IrPb (space group Cmcm, no. 63) was studied in PET-OMAD-S (machine-learned potential), where its formation energy equals 0.31 eV/atom. The point defect Ta_Zr in CaZrMn4Si4 (space group P4/mmm, no. 123) (1 in 4) was studied in r2SCAN, where its substitution energy equals 1.75 eV. The neutral point defect V_Os in UOs2Si2 (space group C2/m, no. 12) (30-atom cell) was studied in PBEsol, where its density of states within about 0.4 eV of the Fermi level equals 1.206 states/eV per atom, its net spin moment of the cell equals 0.000 μB and its largest spin moment on one atom equals 1.420 μB. Within r2SCAN, Sb substituting for Si in high-pressure clinoenstatite (MgSiO3) (space group C2/c) (25% Sb) is found to have a lattice constant a of 9.413 Å, a lattice constant b of 9.041 Å, a lattice constant c of 5.212 Å, a mean distance from the doped site to its 4 nearest neighbours of 2.002 Å and a change in volume per atom of 6.786 %. Within PET-OMAD-S+D3(BJ) (machine-learned potential), a (11-20)-oriented surface of rhombohedral ScCuO2 (8.0 Å film) is found to have a surface energy of 1.51 J/m2. The (0001) surface of Ir3Rh (space group P63/mmc) (11.0 Å film) was studied in BLYP, where its theoretical band gap equals 0.00 eV. B substituting for P in Nb4CoP (space group P4/mcc) (1 in 4) was studied in AM05, where its density of states within about 0.4 eV of the Fermi level equals 0.905 states/eV per atom. A (110)-oriented surface of Mg4Cu5Zn (space group P4/mmm, no. 123) (8.7 Å film) was studied in PBEsol, where its density of states within about 0.2 eV of the Fermi level equals 0.387 states/eV per atom. Within LDA, V3CrMn (space group Cmcm) is found to have a density of states within about 0.2 eV of the Fermi level of 0.652 states/eV per atom. Within TPSS, the neutral point defect V_Y in D03 Mg3Y (32-atom cell) is found to have a density of states within about 0.4 eV of the Fermi level of 0.506 states/eV per atom. The point defect Mo_Ag (5-fold site) in Ag6GeSO8 (space group I4_1/amd, no. 141) (1 in 12) was studied in r2SCAN+D3(BJ)-ATM (remark: doubtful: the run may have ended in a false, metastable or unconverged electronic or spin state), where its net spin moment of the cell equals 1 μB and its largest spin moment on one atom equals 0.523 μB. A (10-10)-oriented surface of Sc4RhAu2Ag (space group R-3m, no. 166) (4.1 Å film) was studied in PBEsol (remark: doubtful), where its density of states within about 0.2 eV of the Fermi level equals 1.138 states/eV per atom. TiPd12Sn3 (space group P4/mmm) was studied in LDA, where its density of states within about 0.4 eV of the Fermi level equals 0.346 states/eV per atom. Cs2PdI2Cl4 (space group I4/mmm) was studied in HISS, where its theoretical smallest direct gap equals 2.586 eV. A 2D form of Cu2MoSe4 (space group I-42m, no. 121) (2 layers) was studied in HSE06, where its electron affinity equals 4.19 eV. Within PBEsol, the neutral point defect V_Ga in GaAl5 (space group P-3m1, no. 164) (24-atom cell, Ga-rich) is found to have a formation energy of 0.39 eV. Within PBEsol, the point defect As_Sb in SrBeSbH (space group P3m1, no. 156) (1 in 9) is found to have a substitution energy of -0.33 eV. Experiment gives MnCO3 (R-3c) an ordered moment of 5 μB (calcite, for Mn). Within PBEsol, rhodochrosite (MnCO3) is found to have a largest spin moment on one atom of 4.124 μB. Within HSE06, the point defect In_Mg in MgTi3C (space group Pm-3m, no. 221) (1 in 8) is found to have a substitution energy of -1.39 eV. A neutral Mg vacancy in MgPrNi4 (space group F-43m) (24-atom cell, from the pure elements) was studied in r2SCAN (remark: doubtful: it includes the strain energy of another functional's geometry), where its formation energy equals 0.24 eV. K2AgNiBr6 (space group R-3, no. 148) was studied in PBEsol, where its volume equals 26.7 Å³/atom. The point defect Ga_B in Mg2Rh5AlB2 (space group P4/mbm, no. 127) (1 in 8) was studied in SevenNet-l3i5 (machine-learned potential), where its substitution energy equals 1.34 eV. A (001)-oriented surface of clinopyroxene CaZnGe2O6 (10.5 Å film) was studied in r2SCAN+SOC, where its surface energy equals 0.94 J/m2. The neutral point defect Cu_i in CsB3H3 (space group Fm-3m, no. 225) (28-atom cell, from the pure elements) was studied in LDA (remark: doubtful: it includes the strain energy of another functional's geometry), where its formation energy equals 3.45 eV.